First-principles data

When intermetallic PtAg2Au3 [P4mm] is calculated with PET-OMat-S (machine-learned potential), the elastic stiffness coefficient c44 is 29.34 GPa. We ran DFT-PBE on L12 Ir3Ta and found that its elastic stiffness coefficient c44 is 253.2 GPa, its Poisson's ratio from the Hill-averaged bulk and shear moduli is 0.236, its speed of sound (longitudinal, polycrystalline) is 5.398 km/s, its aggregate shear-wave velocity VS is 3.175 km/s and its ΘD (elastic) is 423.8 K. When ZnSnO3 [R32] is calculated with rigid-ion Morse (force field), the elastic stiffness coefficient c44 is 74.55 GPa, the Poisson's ratio from the Hill-averaged bulk and shear moduli is 0.296, the speed of sound (longitudinal, polycrystalline) is 6.141 km/s, the aggregate shear-wave velocity VS is 3.307 km/s and the ΘD (elastic) is 492.1 K. When Ga2AlSb3 (gallium aluminum antimonide) [I-4m2] is calculated with SevenNet-l3i5 (machine-learned potential), the elastic stiffness coefficient c44 is 20.99 GPa, the Poisson's ratio from the Hill-averaged bulk and shear moduli is 0.271, the hardness (Vickers, empirical estimate) is 2.578 GPa, the speed of sound (longitudinal, polycrystalline) is 3.312 km/s, the aggregate shear-wave velocity VS is 1.858 km/s and the ΘD (elastic) is 198.7 K.